Simulation summary

Crystal & System & Theory & Remark & Mean Cu-O bond length between added atoms and the substrate [Å] \\
\hline
fcc Cu(110) with 12.9 O atoms per nm², deposited at random and annealed & mean of 2 samples, 108 Å² surface cell & r2SCAN & some of the deposited atoms didn't stay & 1.92 \\